Simulation summary

Within HSE06 on r²SCAN geometries, an O atom (bonded to 2 Ga and 1 Zn; 3.52 Å from the defect) at interstitial H (charge -1; as H on metal; nearest metals In at 1.8 Å, In at 1.9 Å, Zn at 2.6 Å, Ga at 2.8 Å and In at 3.4 Å) in a-InGaZnO4 at a low density of 5.24 g/cm³ (remark: such values missed their lab check; a learned potential made the glass; usually not the lowest form at this charge; includes a lasting rearrangement of the glass) is found to have a C_Q(¹⁷O) of 5.30 MHz.